Calculated properties

Task: estimate the r2SCAN on r2SCAN+rVV10 geometries result for one CO molecule in a-C:H network whose H atomic fraction is 36% (represented by C₉₆H₅₄) (remark: not checked against measurements; the glass is a bond-switching model; for the intact gas, which may also react with the glass).
Answer: dissolution energy at the most favourable site (referenced to the free gas, negative for binding, 5-cell median) -0.06 eV

Q: What does r2SCAN+rVV10//rev-vdW-DF2 give for the reaction PhEt* → cyclo[C(CHCH3)CHCHCHCHCH]* + H* on Ru(10-11) (PhEt: ethylbenzene) (remark: not checked against measurements)?
A: The ΔEr (each adsorbed species calculated separately) is -0.69 eV.

Q: What does PBEsol at r2SCAN's lattice give for the Ba–N complex (Ba_Hf–N_O) in monoclinic HfO₂ in P2₁/c (charge -1, at a 3-fold site of O, C1 symmetry, local vibrational mode: the only one, mainly a stretch of O-N) (remark: its lab check passed, but had no case like this)?
A: The harmonic frequency is 895 cm-1.

Q: What does HSE06-D3(BJ)//r2SCAN+rVV10 give for the reaction O-H* + Ru(tmm)(CO)3 → O-Ru(CO)3(tmm·H)* (Ru(tmm)(CO)3 = tricarbonyl(trimethylenemethane)ruthenium) at a full inhibitor layer of 3-hexyne (bound by hexyne + H* → C6H11*; 2.7 per nm²), less one molecule per cell, on a-TiO₂ with a surface OH coverage of 4.1 per nm² (1.46 nm² cell) (remark: not checked against measurements; one patch of a glass that a learned potential made)?
A: The ETS relative to the separated reactants is 0.64 eV, the transition-state energy relative to the adsorbed state is 1.38 eV, the TS energy on the inhibited surface relative to that on the uninhibited surface, each at its best site is 0.43 eV and the E(adsorbed products) − E(separated reactants) is -0.63 eV.

Task: estimate the GGA-PBEsol result for the band of the bend of OH bonded to Si (the lower in wavenumber of 2 such; one mode per cell) at the reacting site after the step O-H* + SiMe3(NMe2) → O-SiMe2(NMe2)* + CH4 on OH-terminated amorphous SiO₂ (4.1 OH nm⁻²) (1.5 nm² cell) (remark: such values missed their lab check in r2SCAN+rVV10; one small patch, and a learned potential made the glass; the product may have lower forms).
Answer: harmonic vibrational frequency 1087 cm-1

Q: What does r²SCAN give for orthorhombic Ru₂Si in Pnma (r2SCAN structure, axes b < a < c)?
A: The ballistic conductance per unit area across the (111) plane is 0.636 ×10¹⁵ S/m².

Task: estimate the BEEF-vdW on rev-vdW-DF2 geometries result for an ordered monolayer of the phosphonic acid C2H7O3P (R-PO(OH)2 → RPO3H* + ½ H2, R = ethyl) on bare Cu(100) (remark: not checked against measurements; a small difference, which magnifies errors).
Answer: differential reaction energy per molecule from 3.94 to 4.51 molecules/nm² (negative = favorable) -0.9 eV

Q: What does ωB97M-V/SMD//B3LYP-D4 give for the second transition state in the aqueous cleavage of the Si-N bond of SiF3-N(SiH3)2 (a cluster model of silicon nitride) by OH⁻ with N(CH3)4⁺ (3 further explicit waters, etchant at 1 mol/L, its parts already together, associative path; at this point: Si-N breaks and 2 H transfers)?
A: The bond order (Wiberg) of the Si–N linkage to the departing fragment is 0.46, the IAO charge on the central Si atom is 1.97 e and the q_IAO(leaving N) is -1.19 e.

Task: estimate the r2SCAN-D4//ωB97X-D3(BJ) result for cleavage of the ZnCl(PH₃)–Cl bond in gas-phase ZnCl₂(PH₃) (remark: not checked against measurements).
Answer: bond dissociation energy at 0 K 4.50 eV

Q: What does r²SCAN give for an O atom (bonded to 2 In and 1 Ga; 2.83 Å from the defect) at an O vacancy holding two H (charge +2; as one H on metal and a hydroxyl; the missing O was bonded to 1 In, 1 Ga and 1 Zn; nearest metals Ga at 1.6 Å, Zn at 2.0 Å, Zn at 3.0 Å, In at 3.0 Å and In at 3.6 Å) in a-InGaZnO₄ at a low density of 5.24 g/cm³ (remark: such values missed their lab check; a learned potential made the glass)?
A: The C_Q (e²qQ/h) of ¹⁷O is 4.54 MHz and the EFG tensor asymmetry is 0.38.

Task: estimate the optB88-vdW//r2SCAN+rVV10 result for GaCl3 adsorbed on a full inhibitor layer of (dimethylamino)trimethylsilane (bound by SiMe3(NMe2) → SiC5H14N* + ½ H2; 2.0 per nm²) on bare Mo(110) (1.54 nm² cell) (remark: not checked against measurements).
Answer: adsorption energy of the intact molecule, negative when bound -2.07 eV

Task: estimate the r2SCAN on r2SCAN+rVV10 geometries result for intact adsorbed PH3 on Al₂O₃(0001) (α phase, clean surface) (coverage 0.73 per nm²).
Answer: change in vacuum level on adsorption (after minus before) -0.75 eV